First-principles data

r2SCAN+rVV10 predicts that a Mo atom (bonded to 5 Cl, and to O of the surface) of intact adsorbed MoCl5 on am-Al$_{2}$O$_{3}$ with a surface OH concentration of 7.2 per nm² (adsorbed at an areal density of 0.90/nm²) (remark: one small patch, and a learned potential made the glass; the surface is metastable, as it has a lower form) has a smallest bond length d(Mo–Cl) of 2.23 Å, a longest Mo-Cl bond distance of 2.37 Å, a Mo–O(surf) bond length of 2.09 Å and a z − z(top heavy atom of the adsorbate-free surface) of 1.1 Å.